Relaxed structures from a DFT study of the gas-phase silylation Sc(Me-amd)3 + SiH4 → Sc(Me-amd)2(SiH3) + HMe-amd; HMe-amd: N,N'-dimethylacetamidine, Me-amd: N,N'-dimethylacetamidinate

They can include metastable forms and fragments. Learned potentials proposed many of the starting structures.

A free molecule (8 C, 21 H, 4 N, 1 Sc and 1 Si atoms, singlet), relaxed in ωB97X-D3(BJ):
35
pbc="F F F"
Sc -0.019 0.011 0.035
C 1.328 -1.699 -2.578
H 0.713 -2.572 -2.317
H 1.264 -1.571 -3.673
H 2.375 -1.944 -2.322
N 0.828 -0.544 -1.861
C 1.455 0.63 -1.909
C 2.704 0.854 -2.721
H 2.837 1.912 -2.977
H 2.69 0.261 -3.645
H 3.573 0.532 -2.124
N 0.93 1.559 -1.11
C 1.544 2.862 -0.952
H 2.599 2.804 -0.631
H 1.499 3.46 -1.88
H 0.995 3.42 -0.18
C -2.192 -2.632 0.361
H -3.246 -2.693 0.035
H -2.097 -3.168 1.322
H -1.592 -3.182 -0.379
N -1.712 -1.269 0.426
C -2.215 -0.374 1.274
C -3.332 -0.668 2.243
H -2.923 -0.721 3.264
H -4.073 0.143 2.228
H -3.836 -1.616 2.02
N -1.619 0.819 1.23
C -2.004 1.888 2.123
H -1.339 2.749 1.96
H -3.039 2.235 1.943
H -1.922 1.608 3.189
Si 2.063 -0.664 1.644
H 2.105 -2.07 2.178
H 3.375 -0.54 0.91
H 2.282 0.179 2.871

The products' complex (12 C, 31 H, 6 N, 1 Sc and 1 Si atoms, singlet), relaxed in ωB97X-D3(BJ):
51
pbc="F F F"
Sc -0.243 0.074 0.358
C -0.985 2.66 2.434
H -1.996 3.001 2.14
H -0.262 3.281 1.885
H -0.857 2.87 3.512
N -0.738 1.271 2.112
C -1.541 0.299 2.532
C -2.771 0.542 3.371
H -2.972 -0.308 4.036
H -2.675 1.454 3.975
H -3.643 0.662 2.707
N -1.213 -0.904 2.067
C -2.097 -2.036 2.244
H -3.123 -1.845 1.879
H -2.168 -2.356 3.3
H -1.699 -2.886 1.67
C 3.447 -0.07 -2.53
H 4.226 -0.821 -2.737
H 2.856 0.068 -3.444
H 3.92 0.897 -2.292
N 2.541 -0.507 -1.481
C 2.844 -0.567 -0.166
C 4.298 -0.578 0.222
H 4.958 -0.767 -0.631
H 4.56 0.4 0.657
H 4.484 -1.342 0.989
N 1.882 -0.604 0.706
C 2.215 -0.724 2.124
H 2.834 0.118 2.477
H 1.281 -0.725 2.701
H 2.747 -1.666 2.346
C -0.058 -2.454 -2.042
H 0.766 -2.906 -1.469
H 0.349 -2.181 -3.035
H -0.819 -3.241 -2.198
N -0.574 -1.327 -1.298
C -1.588 -0.583 -1.749
C -2.151 -0.685 -3.145
H -1.854 -1.612 -3.649
H -1.782 0.169 -3.736
H -3.248 -0.623 -3.126
N -2.016 0.322 -0.884
C -2.927 1.371 -1.282
H -3.093 2.041 -0.426
H -2.531 1.991 -2.108
H -3.913 0.978 -1.593
Si 0.769 2.198 -1.119
H 0.043 3.521 -1.075
H 1.553 -0.412 -1.678
H 2.211 2.627 -0.937
H 0.758 1.919 -2.615
